DFT results

Co2Pt2Ni3 in C2/m, (100) surface, 4.0 Å film
functional: PBEsol
work function: 4.92 eV

MnPt2Al, (110) film, about 12 Å thick, with Ga for the outermost Al
functional: HSE06
work function: 4.57 eV

HfTaS3Se, Nb substituting for Ta in a sheet, 1 in 6
functional: PBEsol
remark: doubtful
work function: 5.20 eV

Ca4Pt2Pd in R-3m, rhombohedral, (0001) slab, 7.9 Å film
functional: MS1
work function: 2.42 eV

IrPtSn4 in P4/mmm, (101) surface, 11.1 Å film
functional: BLYP
work function: 3.78 eV

SrPdIn in Pnma, orthorhombic, (001) slab, 16.9 Å film
functional: r2SCAN
work function: 2.60 eV

MgMo2Si2 in P4/mbm, tetragonal, (100) slab, 6.6 Å film
functional: TM
work function: 4.31 eV

Zr6N2O in Pnnm, (001) surface, 4.9 Å film
functional: PBEsol
work function: 3.20 eV

Nb2Cu, (001)-oriented slab, about 9 Å thick, with Zr for the outermost Nb
functional: v2-sregTM
work function: 4.01 eV

Rh2In3, (0001)-oriented slab, about 11 Å thick, with Ga for the outermost In
functional: SCAN+rVV10
work function: 4.85 eV

Mg2Pd2In3 in C2/m, monoclinic, (100) slab, 9.1 Å film
functional: MS1
work function: 3.93 eV

Ti2TaBi in P4/mmm, (110) surface, 12.3 Å film
functional: r2SCAN
work function: 4.18 eV

NiGe in P4/nmm, tetragonal, (001) slab, 19.2 Å film
functional: r2SCAN
work function: 4.77 eV

Hf3GaN in Cmcm, orthorhombic, (110) slab, 6.4 Å film
functional: HISS
work function: 3.63 eV

Pt2NiCuAl6 in Cm, (010) surface, 4.1 Å film
functional: r2SCAN+rVV10
work function: 4.74 eV

HfTaTi2Se8 in Cm, sheet, 2 layers
functional: r2SCAN+SOC
work function: 5.19 eV

Pd3Se2 in R32, rhombohedral, (0001) slab, 5.2 Å film
functional: PBEsol
work function: 5.33 eV

beta-USi2, (11-20) slab, 10.0 Å film
functional: mTASK
remark: doubtful
work function: 3.28 eV
experimental value: USi2 (phase not stated): work function = 3 eV (thermionic emission)

Ti2Pd5 in C2/c, monoclinic, (001) slab, 10.6 Å film
functional: PBEsol
work function: 4.16 eV

Be2Zr in P6/mmm, hexagonal, (11-20) slab, 9.5 Å film
functional: PBEsol
work function: 4.00 eV

V5W4Cr in P4/mmm, tetragonal, (110) slab, 8.5 Å film
functional: HSE12s
work function: 4.93 eV

Sr2AgGa in Amm2, orthorhombic, (010) slab, 6.8 Å film
functional: BLYP
work function: 1.68 eV

Ti6Ni7 in R-3m, (10-11) surface, 12.1 Å film
functional: r2SCAN+rVV10
work function: 4.09 eV

Ir2Ni in I4/mmm, tetragonal, (001) slab, 16.2 Å film
functional: PBEsol
work function: 5.74 eV